With RPBE//rev-vdW-DF2, we obtain for Ni(CH₂CHCH₂)₂* → Ni(CH₂CHCH₂)(CH₂CHCH)* + H* on Al/Ni-terminated NiAl(110) (remark: this method puts whole depositions too far uphill) a ΔE of reaction with adsorbates at infinite separation of -0.46 eV. With rev-vdW-DF2, we obtain for CH3C(CH3)CH3 adsorbed on N/Ti-terminated TiN(100) a net charge of the adsorbed species by Bader analysis of -0.56 e, a Δφ on adsorption at 1.07 nm² per adsorbate of 0.45 eV and a top harmonic vibrational frequency of the adsorbed species of 2970 cm⁻¹. With HSE06 + Boltzmann transport with a constant mean free path, we obtain for D1a Ni₄Mo (r2SCAN structure) (remark: the same calculation in r2SCAN missed its lab check) a low-field Hall coefficient R_0 for H ∥ a at T = 295 K of 0.268 ×10⁻¹⁰ m³/C, an initial slope dρ_H/dB of the ordinary Hall resistivity at 295 K for B ∥ c (negative if electron-like) of 1.60 ×10⁻¹⁰ m³/C and an orientation-averaged normal Hall coefficient at 295 K (low field, negative for n-type conduction) of 0.714 ×10⁻¹⁰ m³/C. Calculations on the gas-phase reaction GaCpMe2 → GaMe2 + Cp with ωB97M-V//PBE0-D3(BJ) (remark: not checked against measurements) yield a reaction enthalpy for bond cleavage at 298 K of 287.8 kJ/mol, a ΔG (298 K, 1 bar) of 230 kJ/mol, a ΔG (500 K, 1 bar) of 191 kJ/mol and a ΔG (700 K, 1 bar) of 153 kJ/mol. With rev-vdW-DF2, we obtain for the reaction Ta(CH3)2(NH2)Cl2* + H* → Ta(CH3)(NH2)Cl2* + CH4* on N-terminated ε-TaN(10-11) (remark: this method puts whole depositions too far uphill) a ΔE of reaction with adsorbates at infinite separation of -0.21 eV. With a collision-limit estimate on r²SCAN-D4//PBE0-D3(BJ), we obtain for the gas-phase reaction AlMe2(vinyl) → AlMe2 + vinyl (remark: not checked against measurements) an upper-limit estimate of log10(k_∞ / s⁻¹) at T = 200 °C of -20.5, an upper-limit estimate of log10(k_∞ / s⁻¹) at T = 300 °C of -13.7 and an upper-limit estimate of log10(k_∞ / s⁻¹) at T = 400 °C of -8.9. With rev-vdW-DF2//r²SCAN+rVV10, we obtain for H2O adsorbed on amorphous Si3N4 with 4.3 F and 4.3 NH per nm² (coverage 0.86 per nm², intact) (remark: not checked against measurements; one small patch, and a learned potential made the glass; the surface is metastable, as it has a lower form; at best metastable, as a reacted form is lower in r2SCAN+rVV10) an adsorption energy (negative if bound) of -0.56 eV. With r²SCAN+rVV10, we obtain for a Pca2_1 HfO₂ (011) slab in vacuum (8 cation layers) (polar axis c, at -1.5% biaxial strain, with 1 × (OH⁻ added on the positive face and H⁺ added on the negative face) per 36 Å² cell) (remark: not checked against measurements) a Δd_7,8/d_bulk (cation layers counted from the positive-polarization face) of -8.5 %. Calculations on Cu_Si in c-elemental silicon (net spin 0 μB at charge -1 and 1 μB at charge -2) with DD-r²SCAN (remark: the spin is unsure; such values missed their lab check) yield a vertical transition energy for radiative electron capture, initial charge state -1 of 0.12 eV, a vertical defect-to-conduction-band transition energy, initial charge -2 of 0.32 eV, an E_em^vert (h⁺ capture, initial q = -2) of 0.83 eV and an optical ionization energy (vertical) for hole detrapping from charge -1 of 1.03 eV. Calculations on the reaction C5H13O3Si* + H* → C5H14O3Si at a full inhibitor layer of trimethoxy(propyl)silane (bound by Si(nPr)(OMe)3 + H* → SiC5H13O2* + CH4O; 1.6 per nm²) on a-Ta₂O₅ slab with 4.7 surface OH per nm² (1.27 nm² cell) with transition-state theory on optB88-vdW//r²SCAN+rVV10 (remark: r2SCAN+rVV10 missed its lab check on layers' densities and losses; a higher saddle may lie on the way; one patch of a glass that a learned potential made; other bonds change too; the slab has a lower form) yield a k_B T² d ln k_fwd/dT at 250 °C of 1.37 eV, a log10 of the forward reaction rate constant in s⁻¹, T = 250 °C of -1.0 and a log10 of the back-reaction rate constant in s⁻¹ at 250 °C of 4.4. Calculations on the gas-phase reaction [GaMeCl2]2 → 2 GaMeCl2 with a collision-limit estimate on ωB97M(2)//PBE0-D3(BJ) (remark: not checked against measurements) yield an upper-limit estimate of log10(k_∞ / s⁻¹) at T = 200 °C of 8.0, an upper-limit estimate of log10(k_∞ / s⁻¹) at T = 300 °C of 9.9 and an upper-limit estimate of log10(k_∞ / s⁻¹) at T = 400 °C of 11.3. Calculations on Si-N hydrolysis in Si(NHSiH₃)₂F-NHSiH₃ (SiN cluster model, aqueous, F⁻-assisted) (3 further explicit waters, etchant at 1 mol/L, associative path) with ωB97M-V/SMD//B3LYP-D4 (remark: this method missed its lab check) yield a complexation free energy at 25 °C (reactant complex minus separated reactants) of 24.1 kJ/mol, a G(TS1) − G(separated reactants) for Si–O bond formation with H transfer at 25 °C of 61.4 kJ/mol, a Gibbs free energy of the first intermediate (adduct) relative to the separated reactants at 25 °C of 38.2 kJ/mol, a relative Gibbs energy of TS2 (2 H transfers, 25 °C, separated reactants = 0) of 57.4 kJ/mol, a Gibbs free energy change from the separated reactants to the second intermediate, an adduct, at 25 °C of 18.1 kJ/mol and a free energy of the product complex with respect to the isolated reactants at 25 °C of -10.0 kJ/mol.